alpha-BeO, carbon substituting for beryllium, q = -4, C displaced from the lattice site on relaxation, similar to a vacancy–interstitial complex by r2SCAN -> C–Be distance (4th nearest Be among the neighbors of C and of its original site) 1.72 Å, k_stretch(C–Be) for the 4th closest Be to C among those adjacent to it or to its initial site 8.3 eV/Å², 2nd shortest C–O distance, counting neighbors of C and of its unrelaxed position 2.81 Å, C–O bond-stretching force constant k (2nd closest O among the neighbours of C and of its original site) 3.1 eV/Å², C···O contact distance for the 3rd to 4th closest of the O atoms adjacent to C or to its site before relaxation 3.04 Å, C–O stretching force constant for the 3rd to 4th nearest O among the neighbors of C and of its initial site 0.1 eV/Å²